DFT results

## Ca$_3$Ni$_7$B$_2$ (space group #166)
r2SCAN results
mean phonon frequency: 246 cm-1
Debye temperature of the mean phonon frequency: 472 K
widest phonon gap: 189 cm-1
zero point energy: 45.8 meV/atom
isochoric specific heat at 298 K: 0.472 J/(g K)

## dibarium silicide (Ba$_2$Si) (space group #225)
r2SCAN results
remark: may be too low, without LO-TO splitting
highest phonon frequency: 209 cm-1

## TaVO5 (space group P4/n), holes
r2SCAN+SOC results
highest power factor over relaxation time (300 K): 32 ×10¹⁰ W/(m K² s)
highest power factor over relaxation time (600 K): 60 ×10¹⁰ W/(m K² s)
highest power factor over relaxation time (900 K): 76 ×10¹⁰ W/(m K² s)

## MgNiO$_3$ (space group #148), absolute temperature 600 K
r2SCAN+U results
lattice thermal conductivity (a): 12 W/(m K)
lattice thermal conductivity (b): 12 W/(m K)
lattice thermal conductivity (c): 8.6 W/(m K)

## magnesium oxide (MgO) (space group #166)
r2SCAN results
mean phonon frequency (Mg): 347 cm-1
mean phonon frequency (O): 444 cm-1

## FeSi2 (space group Cmce)
r2SCAN results
remark: without LO-TO splitting
highest zone-center phonon: 526 cm-1

## bradleyite (Na$_3$Mg(CO$_3$)(PO$_4$)), conduction electrons
HSE06+SOC results
Seebeck coefficient at 900 K (doping 1e+18 per cm³): -571 μV/K
Seebeck coefficient at 900 K (doping 1e+19 per cm³): -374 μV/K
Seebeck coefficient at 900 K (doping 1e+20 per cm³): -186 μV/K

## LiSrSb (space group #62), hole transport
HSE06+SOC results
Seebeck coefficient at 900 K (doping 1e+18 per cm³): 521 μV/K
Seebeck coefficient at 900 K (doping 1e+19 per cm³): 336 μV/K
Seebeck coefficient at 900 K (doping 1e+20 per cm³): 167 μV/K

## CrGeSe3 (space group R-3)
r2SCAN+rVV10 results
rms displacement along one axis at 0 K (Cr): 0.043 Å
rms displacement along one axis at 0 K (Ge): 0.041 Å
rms displacement along one axis at 0 K (Se): 0.042 Å

## VAs$_2$O$_7$ (space group #4)
r2SCAN+U and HSE06 results
electronic permittivity: 3.59
ionic permittivity: 9.13
refractive index: 1.89
birefringence: 0.138
reflectance below the gap: 0.095
electronic polarisability: 15.2 Å³ per formula unit

## Rb2PrCl5 (space group Pnma)
r2SCAN+rVV10 results
highest phonon frequency: 257 cm-1
highest longitudinal phonon frequency at gamma: 257 cm-1
mean phonon frequency: 129 cm-1
Debye temperature of the mean phonon frequency: 247 K
widest phonon gap: 0 cm-1
zero point energy: 23.9 meV/atom

## Sr$_2$La$_2$O$_5$ (space group #64), absolute temperature 300 K
r2SCAN results
lattice thermal conductivity (a): 2.3 W/(m K)
lattice thermal conductivity (b): 1.9 W/(m K)
lattice thermal conductivity (c): 2.3 W/(m K)